Simulation summary

When fluorinated m-ZrO2(001) [7.5 bridging F nm⁻², 0.9 O nm⁻² → 2 F each] (1.07 nm² slab cell) is calculated with r2SCAN+rVV10 (remark: a rebuilt layer, which a real surface needn't reach; from a provisional projection), the average ICOHP of intact back bonds to F and O before modification, for surface Zr that bonds to 1 added F is -3.94 eV and the average ICOHP of intact back bonds to F and O after modification, for surface Zr bonded to 1 added F is -4.01 eV. When the reaction O-H* + Cu(hfac)(vtms) → O-Cu(vtms)* + Hhfac (first ligand exchange; vtms = vinyltrimethylsilane) on hydroxylated monoclinic HfO2(-111), with 2.3 terminal OH and 2.3 bridging OH per nm² (1.31 nm² cell) is calculated with ωB97M-V//r2SCAN+rVV10 (remark: r2SCAN+rVV10 missed its lab check on barriers; a higher saddle may lie on the way; a lower path may exist; other bonds change too), the energy barrier measured from the adsorbed state is 1.98 eV. When an Sb atom occupying an Hf site in amorphous Hf41Si11N48 (site-averaged) is calculated with r2SCAN (remark: not checked against measurements; a learned potential made the glass), the E_sub (vs. bulk Sb and bulk Hf) is 4.01 eV. When an In atom (with a share of the trapped electrons; neighbours O at 2.13, 2.18, 2.36, 2.38 and 2.58 Å; nearest metal In at 2.84 Å; 1.78 Å from the defect) at an O vacancy holding one H (charge -1; as H on metal; the missing O was bonded to 2 In and 1 Ga; nearest metals In at 1.8 Å, In at 1.8 Å, Ga at 2.1 Å, In at 3.1 Å and Ga at 3.2 Å) in amorphous oxide with a metal composition of In:Ga:Zn = 4:2:3 is calculated with r2SCAN (remark: a learned potential made the glass; it may ionize in a larger cell; metals trap two of the electrons, and in HSE06 such forms are almost never as stable as charge +1), the change in atomic-sphere s occupancy Δn_s (same atom, with the defect minus without) is 0.13. When a Ge vacancy near the interface in a HfO2/SiO2/Si0.75Ge0.25(001) stack, Si0.75Ge0.25 strained to Si (interface 4, lower (001) surface of Si0.75Ge0.25 adjoining SiO2: site 4.5 Å within Si0.75Ge0.25, bonded to 1 Ge + 3 Si) is calculated with HSE06 (remark: one site in one model; a nearby site is lower; a lower state of another sort isn't counted; not converged with the cell's size; this method missed its lab check), the vertical charge transition level above the Si0.75Ge0.25 VBM (charge 0 → -1) is 0.61 eV, the E_rel (q: 0 → -1, after the vertical transition) is 0.19 eV, the vertical charge transition level above the Si0.75Ge0.25 VBM (charge -1 → 0) is 0.23 eV, the E_rel (q: -1 → 0, after the vertical transition) is 0.19 eV and the ΔQ between the relaxed geometries of charge states 0 and -1 is 2.6 amu^½ Å. We ran RPBE on r2SCAN geometries on manganese impurity atoms dissolved in vanadium nitride (VN) [P-6m2] (Δμ_i ≤ 0 and vacancy E_f ≥ 0 as the only bounds on the rich limits, no limits from other compounds) (remark: not checked against measurements; this route is in doubt) and found that its equilibrium activation energy for diffusion by the interstitial mechanism, relative to its most stable site (V-rich limit) is 7.20 eV and its equilibrium activation energy for diffusion by the interstitial mechanism, relative to its most stable site (N-rich limit) is 9.15 eV. We ran r2SCAN ΔSCF on an In atom (with a share of the trapped electrons; neighbours O at 2.16, 2.16, 2.26, 2.37 and 2.58 Å; nearest metal In at 2.86 Å; 3.84 Å from the defect) at interstitial H (charge -1; as a hydroxyl; nearest metals In at 2.4 Å, In at 2.5 Å, In at 2.7 Å, In at 2.9 Å and In at 2.9 Å) in am-In2O3 (remark: not checked against measurements; a learned potential made the glass; it may ionize in a larger cell; metals trap two of the electrons, and in HSE06 such forms are almost never as stable as charge +1; includes a lasting rearrangement of the glass; without the cell's charged background, about 0.2 eV higher per unit of positive charge) and found that its core-electron binding energy shift ΔCEBE of In 3d from the In mean in the defect-free film is -0.38 eV. When gaseous V(NMe2) (name: (dimethylamido)vanadium) is calculated with binary-encounter-Bethe (BEB) theory on G0W0 levels//ωB97X-D3(BJ) (remark: not checked against measurements), the total electron-impact ionization cross section at 50 eV is 13.8 Å², the total electron-impact ionization cross section at 70 eV is 14.4 Å², the total electron-impact ionization cross section at 100 eV is 13.9 Å², the total electron-impact ionization cross section at 200 eV is 11.1 Å², the total electron-impact ionization cross section at 500 eV is 6.59 Å² and the total electron-impact ionization cross section at 1000 eV is 4.02 Å². We ran RPBE on P at the Mo(110)/N-terminated wurtzite AlN(000-1) coincidence interface (areal solute density 1/0.84 nm⁻², commensurate 6:5 surface cells, θ = 19.5°, ε(AlN) = 1.4%, -0.6%) (remark: the same calculation in r2SCAN missed its lab check; an idealized interface, with no sites tried inside the AlN) and found that its Rice-Wang change in work of separation per solute atom, solute on the Mo fracture surface (negative if embrittling) is -0.85 eV. When an O atom (neighbours Ga at 1.81 Å (which has 4 O), Zn at 1.92 Å (4 O), Zn at 2.01 Å (4 O); 3.58 Å from the defect) at an O vacancy holding one H (charge -1; as H on metal; the missing O was bonded to 2 Ga and 2 Zn; nearest metals Ga at 1.7 Å, Zn at 2.1 Å, Ga at 2.3 Å, Zn at 2.4 Å and Zn at 2.8 Å) in amorphous GaZnO_x (Ga/Zn = 1/1) is calculated with HSE06 on r2SCAN geometries (remark: such values missed their lab check; a learned potential made the glass; it may ionize in a larger cell; metals trap two of the electrons), the C_Q(¹⁷O) is 5.62 MHz and the EFG tensor asymmetry is 0.27. We ran r2SCAN+rVV10 on a tetragonal (P42/nmc) ZrO2 supercell with 6.25 Al atoms per 100 cation sites and 1.56 compensating vacancies per 100 O sites, with the dopants filling consecutive cation planes stacked along [001] of the polar phase (σ = 0, Zr30Al2O63 supercell) (remark: not checked against measurements) and found that its pseudocubic short-axis length is 5.063 Å, its intermediate pseudocubic lattice constant is 5.069 Å and its largest of the three pseudocubic cell lengths is 5.184 Å. When Ni on Al's site in wurtzite AlN [P63mc] (charge -2, 1 unpaired electron) is calculated with r2SCAN, the nickel–nitrogen distance for the 2 closest nitrogen neighbors is 2.00 Å, the k_stretch(Ni–N) for the 2 nearest N atoms is 5.3 eV/Å², the distance between Ni and its 3rd closest N neighbor is 2.03 Å, the Ni–N stretching force constant for the 3rd nearest N atom is 5.5 eV/Å², the 4th shortest Ni–N interatomic distance is 2.31 Å and the Ni–N stretching force constant for the 4th nearest N atom is 0.6 eV/Å². We ran r2SCAN+rVV10 on a free-standing (001) film of 6 cation layers cut from monoclinic (P21/c) HfO2 (2×1 cell, bare, doped with 1 Ta for Hf and 1 N for O per 53 Å² cell, dopants in the second cation layer) (remark: this method missed its lab check) and found that its E_seg, energy with the dopant at the segregated site minus that with it at the film center is -0.115 eV per Ta. When one Kr atom in GeSe2 in non-crystalline form (saddle point at a single cell's diffusion bottleneck, whose center is 2 Å from the closest atom of the guest-free glass, closest contact d(Kr–Se) = 3.25 Å) is calculated with r2SCAN+rVV10 (remark: a learned potential made the glass; one of the path's saddles is unconfirmed, so the barrier may be too low), the highest harmonic frequency of the guest (host atoms fixed) is 130 cm^-1 and the 2nd highest guest harmonic frequency in the frozen-host approximation is 80 cm^-1. When MoBr4 adsorbed on Mo(110) precovered with 14.3 Al per nm² (1.12 nm² cell) is calculated with optB88-vdW//rev-vdW-DF2 (remark: the same calculation in rev-vdW-DF2 missed its lab check on clean surfaces; it may split as it lands; an adsorbed state may be short-lived; the clean surface was searched harder than the layer), the ΔE_ads relative to the clean surface (positive = weaker adsorption) is 2.56 eV. We ran HSE06 on the complex formed by copper in an interstitial position and zirconium incorporated on the silicon sublattice (Cu(i)–Zr(Si)) in quartz (silica) [P3221] (charge 0, spin 1/2, about C1 symmetry, nucleus: O with 2 Si at 1.63 to 1.64 Å and 1 Cu at 2.19 Å, 2.19 Å from the atom with the most spin) (remark: this charge is never the stable one) and found that its ¹⁷O A-tensor eigenvalue of smallest magnitude is -22.9 MHz, its ¹⁷O A-tensor eigenvalue of intermediate magnitude is -23.1 MHz, its ¹⁷O HFC principal value A_ii (greatest in magnitude) is -28.9 MHz and its core contribution to the ¹⁷O Fermi contact term is 0.95 MHz.